## Mg2Pt4AlGa3 (C2/c)
PET-OMAD-S (machine-learned potential) results
ΔEf: -0.70 eV atom⁻¹

## Ca3Ti2O7 (Imm2)
r²SCAN-L results
remark: doubtful: it includes the strain energy of another functional's geometry
ΔEf: -3.29 eV atom⁻¹
lab value: Ca3Ti2O7 (Cmc21): formation enthalpy -3999.1 kJ/mol (298 K)

## Ag5Cu3 (P2/m)
DFT-LDA results
remark: doubtful: it includes the strain energy of another functional's geometry
ΔEf: 0.09 eV atom⁻¹

## CdMg3O4 (R-3m, No. 166)
RPA@r²SCAN results
ΔEf: -2.57 eV atom⁻¹

## Sr4RhAg3 (R-3m)
vdW-DF-C09 results
ΔEf: -0.28 eV atom⁻¹

## ditungsten carbide (Pnma, No. 62)
r²SCAN results
ΔEf: -0.01 eV atom⁻¹
lab value: W2C (phase not stated): formation enthalpy -26.359 kJ/mol (298 K)

## Ag2SnSbTe4 (P2/m, No. 10)
AM05 results
remark: doubtful: it includes the strain energy of another functional's geometry
ΔEf: -0.12 eV atom⁻¹

## RuPt4NiGe4 (Amm2, No. 38)
BEEF-vdW results
ΔEf: -0.29 eV atom⁻¹

## Mg2Cd4Se4TeS (Cm, No. 8)
DFT-LDA results
remark: doubtful: it includes the strain energy of another functional's geometry
ΔEf: -0.73 eV atom⁻¹

## Sr2Ca2Sb2S (I4/mmm, No. 139)
MACE-MPA-0 (machine-learned potential) results
ΔEf: -1.34 eV atom⁻¹

## Y3TaS7 (Cmcm)
r²SCAN results
ΔEf: -1.90 eV atom⁻¹

## TiSnTaS6 (P3m1, No. 156)
r²SCAN results
remark: doubtful: it includes the strain energy of another functional's geometry
ΔEf: -1.05 eV atom⁻¹